Computed values

Hf2TiSe3Te3 in P3m1, neutral vacant Te site (Va(Te)) (site 3 of 3), 36 atoms per supercell, pure elements as reference / r2SCAN+D3(BJ) / formation energy 2.79 eV
In5Al3Sb8 in Pm, neutral vacant In site (Va(In)) (site 4 of 5), 32 atoms per supercell, pure elements as reference / DFT-PBEsol (remark: doubtful) / formation energy 2.14 eV
Nb3Sb in Pm-3n, neutral vacant Sb site (Va(Sb)), in the antimony-rich limit, using a cell of 32 atoms / DFT-PBEsol / formation energy 5.64 eV
In2GaAl2N5 in I-4m2, neutral Ga antisite on the Al site (Ga(Al)), 50 atoms per supercell, pure elements as reference / r2SCAN+D4 / formation energy 1.86 eV
CaPtN in P42/mmc, neutral N vacancy, 24-atom cell, from the pure elements / hybrid DFT (HSE06) (remark: doubtful: it includes the strain energy of another functional's geometry) / formation energy 0.94 eV
RbMg4P2As in P4/mmm, neutral vacant Mg site (Va(Mg)), 32 atoms per supercell, pure elements as reference / DFT-PBEsol (remark: doubtful) / formation energy 3.13 eV
Sc4InAl2N7 in Cm, neutral vacant N site (Va(N)) (site 5 of 7), 42 atoms per supercell, pure elements as reference / hybrid DFT (HSE06) / formation energy 3.70 eV
BaCaCu2Si2 in P-3m1, neutral Si antisite on the Cu site (Si(Cu)), 24 atoms per supercell, pure elements as reference / DFT (r2SCAN) (remark: doubtful: it includes the strain energy of another functional's geometry) / formation energy -1.02 eV
Hf4Ti2CN5 in P3m1, neutral N-on-C antisite, 48-atom cell, from the pure elements / hybrid DFT (HSE06) (remark: doubtful: it includes the strain energy of another functional's geometry) / formation energy -1.41 eV
GaAl5As3Sb3 in Pm, neutral As antisite on the Al site (As(Al)) (site 3 of 5), 48 atoms per supercell, pure elements as reference / AM05 (remark: doubtful: it includes the strain energy of another functional's geometry) / formation energy 1.70 eV
MgSc2Sn2 in P4/mbm, neutral Mg vacancy, 30-atom cell, from the pure elements / DFT-PBEsol / formation energy 1.38 eV
AuAg2GeSe4 in I-4, neutral He at an interstitial site (He(i)), 32 atoms per supercell, pure elements as reference / SG4 (remark: doubtful: it includes the strain energy of another functional's geometry) / formation energy 0.65 eV
Pt4S2Se3Te3 in Pm, neutral vacant Se site (Va(Se)) (site 1 of 3), 24 atoms per supercell, pure elements as reference / hybrid DFT (HSE06) (remark: doubtful: it includes the strain energy of another functional's geometry) / formation energy 1.46 eV
MgY3Sc3Se8 in R-3m, neutral C interstitial, 30-atom cell, from the pure elements / PET-MAD-S 1.6 (machine-learned potential) / formation energy 2.30 eV
RhCo2Al4 in R-3m, neutral Rh vacancy, 28-atom cell, from the pure elements / BEEF-vdW (remark: doubtful: it includes the strain energy of another functional's geometry) / formation energy 2.47 eV
Si7Ge2Sn5 in P1, neutral Sn vacancy (site 1 of 5), 42-atom cell, from the pure elements / DFT (r2SCAN) (remark: doubtful) / formation energy 1.79 eV
half-Heusler HfRuSb, neutral Sb antisite on the Ru site (Sb(Ru)), 24 atoms per supercell, pure elements as reference / PET-OMat-S (machine-learned potential) / formation energy 0.94 eV
LaPd6Bi in P4/mmm, neutral Pd self-interstitial (Pd(i)), 32 atoms per supercell, pure elements as reference / DFT-PBEsol / formation energy 1.08 eV
Tl2Au4S3 in Pmmn, neutral S antisite on the Au site (S(Au)) (site 1 of 2), 36 atoms per supercell, pure elements as reference / hybrid DFT (HSE06) / formation energy 1.65 eV
Hf6CN2 in P-31m, neutral N vacancy, 27-atom cell, from the pure elements / optB88-vdW (remark: doubtful: it includes the strain energy of another functional's geometry) / formation energy 4.53 eV
CdZn4Se2Te3 in Cm, neutral Se vacancy (next to 1 Cd and 3 Zn), 30-atom cell, from the pure elements / DFT-PBEsol / formation energy 2.99 eV
Fr2PtTe2 in Immm, neutral Pt vacancy, 35-atom cell, from the pure elements / DFT (r2SCAN) / formation energy 2.07 eV
Ti5Ge2Si in Fmmm, neutral vacant Ge site (Va(Ge)), 32 atoms per supercell, pure elements as reference / DFT-PBEsol / formation energy 2.99 eV
Pb7Se3Te4 in P1, neutral vacant Te site (Va(Te)) (site 3 of 4), 42 atoms per supercell, pure elements as reference / DFT (r2SCAN) / formation energy 2.31 eV